First-principles data

Task: estimate the r2SCAN + T-matrix and Boltzmann transport result for Mn substituting for Si in zincblende GeSi (ordered structure, neutral charge state, 3 unpaired electrons, defect concentration 1×10²⁰ cm⁻³) (remark: this method missed its lab check; leaves out scattering by the defect's spin or reorientation; rough, as its electronic state depends on the k-points; the real, disordered material conducts heat much less well; sensitive to a small gap between the defect's levels).
Answer: ⟨τph-def⁻¹⟩ at 0.5 THz 0.19 ns⁻¹, ⟨τph-def⁻¹⟩ at 1 THz 4.7 ns⁻¹, ⟨τph-def⁻¹⟩ at 1.5 THz 74 ns⁻¹, ⟨τph-def⁻¹⟩ at 2 THz 250 ns⁻¹, ⟨τph-def⁻¹⟩ at 3 THz 110 ns⁻¹ and ⟨τph-def⁻¹⟩ at 4 THz 90 ns⁻¹

Task: estimate the r2SCAN + T-matrix and Boltzmann transport result for Sn substituting for Ga in cubic gallium arsenide (charge +1, defect conc. 1E20 cm-3, w/o free-carrier scattering) (remark: this method missed its lab check on dopants that give free carriers; the defect's scattering is probably a little low).
Answer: ⟨τph-def⁻¹⟩ at 0.5 THz 0.0070 ns⁻¹, ⟨τph-def⁻¹⟩ at 1 THz 0.16 ns⁻¹, ⟨τph-def⁻¹⟩ at 1.5 THz 1.8 ns⁻¹, ⟨τph-def⁻¹⟩ at 2 THz 21 ns⁻¹, ⟨τph-def⁻¹⟩ at 3 THz 13 ns⁻¹ and ⟨τph-def⁻¹⟩ at 4 THz 3.0 ns⁻¹

Q: What does PBEsol (partly with r2SCAN force constants) + T-matrix and Boltzmann transport give for Hf substituting for Ga in wurtzite gallium nitride (charge +1, defect conc. 1E20 cm-3, w/o free-carrier scattering) (remark: the same calculation in r2SCAN missed its lab check on dopants that give free carriers; the defect's scattering is probably a little low; from a small supercell, whose images affect the defect strongly)?
A: The ⟨τph-def⁻¹⟩ at 1 THz is 0.22 ns⁻¹, the ⟨τph-def⁻¹⟩ at 1.5 THz is 1.4 ns⁻¹, the ⟨τph-def⁻¹⟩ at 2 THz is 7.1 ns⁻¹, the ⟨τph-def⁻¹⟩ at 3 THz is 130 ns⁻¹, the ⟨τph-def⁻¹⟩ at 4 THz is 66 ns⁻¹ and the ⟨τph-def⁻¹⟩ at 6 THz is 32 ns⁻¹.

Q: What does PBEsol (partly with r2SCAN force constants) + T-matrix and Boltzmann transport give for Te on C's site in C (space group Fd-3m) (charge -1, 1 unpaired electron, Te relaxed off the site, no free-carrier scattering, 1e20 defects/cm³) (remark: the same calculation in r2SCAN missed its lab check on dopants that give free carriers; leaves out scattering by the defect's spin or reorientation; from a small supercell, whose images affect the defect strongly)?
A: The ⟨τph-def⁻¹⟩ at 4 THz is 16 ns⁻¹, the ⟨τph-def⁻¹⟩ at 6 THz is 220 ns⁻¹, the ⟨τph-def⁻¹⟩ at 8 THz is 480 ns⁻¹, the ⟨τph-def⁻¹⟩ at 12 THz is 160 ns⁻¹, the ⟨τph-def⁻¹⟩ at 16 THz is 220 ns⁻¹ and the ⟨τph-def⁻¹⟩ at 24 THz is 200 ns⁻¹.

Q: What does HSE06 (partly with r2SCAN force constants) + T-matrix and Boltzmann transport give for Pt substituting for Si in β-silicon nitride (space group P63/m) (defect charge -4, Pt in a relaxed off-site position, scattering by free carriers excluded, 1e20 defects per cm³) (remark: the same calculation in r2SCAN missed its lab check on dopants that give free carriers; the defect's scattering is probably a little low; this method makes the pure crystal's conductivity far too high)?
A: The ⟨τph-def⁻¹⟩ at 2 THz is 57 ns⁻¹, the ⟨τph-def⁻¹⟩ at 3 THz is 330 ns⁻¹, the ⟨τph-def⁻¹⟩ at 4 THz is 340 ns⁻¹, the ⟨τph-def⁻¹⟩ at 6 THz is 180 ns⁻¹, the ⟨τph-def⁻¹⟩ at 8 THz is 240 ns⁻¹ and the ⟨τph-def⁻¹⟩ at 12 THz is 250 ns⁻¹.

Task: estimate the HSE06 (partly with r2SCAN force constants) + T-matrix and Boltzmann transport result for As substituting for In in wurtzite indium nitride (space group P63mc) (charge +2, defect conc. 1E20 cm-3, w/o free-carrier scattering) (remark: the same calculation in r2SCAN missed its lab check on dopants that give free carriers; the defect's scattering is probably a little low).
Answer: ⟨τph-def⁻¹⟩ at 0.5 THz 0.0087 ns⁻¹, ⟨τph-def⁻¹⟩ at 1 THz 0.15 ns⁻¹, ⟨τph-def⁻¹⟩ at 1.5 THz 0.87 ns⁻¹, ⟨τph-def⁻¹⟩ at 2 THz 3.5 ns⁻¹, ⟨τph-def⁻¹⟩ at 3 THz 41 ns⁻¹ and ⟨τph-def⁻¹⟩ at 4 THz 66 ns⁻¹

Task: estimate the HSE06 (partly with r2SCAN force constants) + T-matrix and Boltzmann transport result for Sc substituting for Ga in β-gallium oxide (space group C2/m) (1 × 10²⁰ charge-neutral defects per cm³ on octahedral gallium sites) (remark: the same calculation in r2SCAN missed its lab check).
Answer: ⟨τph-def⁻¹⟩ at 1.5 THz 0.28 ns⁻¹, ⟨τph-def⁻¹⟩ at 2 THz 1.1 ns⁻¹, ⟨τph-def⁻¹⟩ at 3 THz 3.6 ns⁻¹, ⟨τph-def⁻¹⟩ at 4 THz 13 ns⁻¹ and ⟨τph-def⁻¹⟩ at 6 THz 17 ns⁻¹

Q: What does PBEsol (partly with r2SCAN force constants) + T-matrix and Boltzmann transport give for a Si interstitial in c-boron nitride (charge q = 0, n_def = 1×10²⁰ cm⁻³) (remark: the same calculation in r2SCAN missed its lab check; from a small supercell, whose images affect the defect strongly)?
A: The ⟨τph-def⁻¹⟩ at 3 THz is 11 ns⁻¹, the ⟨τph-def⁻¹⟩ at 4 THz is 76 ns⁻¹, the ⟨τph-def⁻¹⟩ at 6 THz is 340 ns⁻¹, the ⟨τph-def⁻¹⟩ at 8 THz is 120 ns⁻¹, the ⟨τph-def⁻¹⟩ at 12 THz is 290 ns⁻¹ and the ⟨τph-def⁻¹⟩ at 16 THz is 230 ns⁻¹.